Computed values

1. NbPtTe₄ (space group P2/m), at a pressure of 3 GPa: r2SCAN meta-GGA theoretical band gap 0.0 eV
2. rhombohedral LaGaO₃, biaxial ε∥ = -1.5%, (0001) plane: rev-vdW-DF2 theoretical band gap 3.9 eV [measured: unstrained LaGaO3 (orthorhombic perovskite, Pnma): band gap 4.4 eV]